Calculated properties

With PBE0, we obtain for Ag2CdGeTe2Se2 (space group No. 5) a ΔH_mix relative to Ag2CdGeTe4 (I-42m) and Ag2CdGeSe4 (I-42m) of 6.643 meV/atom. Calculations on Ag2CdGeTeSe3 (space group No. 8) with PBE0 yield a ΔH_mix relative to Ag2CdGeTe4 (I-42m) and Ag2CdGeSe4 (I-42m) of 6.866 meV/atom.